DFT results

SiGe (P21), -2% uniaxial strain along [100]; GFN1-xTB (tight binding); cell volume per atom 21.1 Å³/atom
Mo2Si3C5 (R3m, #160); SOGGA; average DOS within approximately ±0.2 eV of the Fermi level 0.358 states/eV per atom
ZrCuAg2 (I4/mmm); DFT (PBEsol); cell volume per atom 16.7 Å³/atom
Ir-Zn-Zr-Al compound Ir6Zn3ZrAl2 (Immm, #71), (100) in-plane biaxial strain of +1.5%; BLYP; average DOS within approximately ±0.4 eV of the Fermi level 0.248 states/eV per atom